DFT results

crystal & case & functional & remark & result \\
\hline
amorphous In-Ga-Zn oxide (In:Ga:Zn = 1:3:6) & O atom (bonded to 1 Ga and 2 Zn; 3.27 Å from the defect) at interstitial H (charge +1; as a hydroxyl; nearest metals Zn at 2.4 Å, Ga at 2.5 Å, Zn at 2.6 Å, Zn at 2.8 Å and Zn at 2.9 Å) & LAK on r2SCAN geometries & such values missed their lab check; a learned potential made the glass & NQCC C_Q for ¹⁷O 5.08 MHz \\
ligand dissociation over Si-terminated CoSi2(111) (*Co(CH3CH(CH3)NC(CH2)NCH(CH3)CH3) → *Co + *CH3CH(CH3)NC(CH2)NCH(CH3)CH3) & - & r2SCAN+rVV10//rev-vdW-DF2 & this method puts whole depositions too far uphill & energy of reaction with all species adsorbed separately -0.30 eV \\